DFT results

formula  symmetry  functional  remark  result
MgHgZn2Te4  Amm2  DFT-PBEsol  -  hole eff. mass (directional harmonic avg.) 0.118 m0
AgCu4Ru2  R3m  SevenNet-0 (machine-learned potential)  -  bulk elastic modulus 123 GPa
CdPb4S5  I4/mmm  DFT-r2SCAN  -  average volume per atom 25.8 Å³ per atom
In7P6Sb  R3m  PET-OMat-S (machine-learned potential)  without LO-TO splitting  highest phonon wavenumber at q = 0 (without LO–TO splitting) 314 1/cm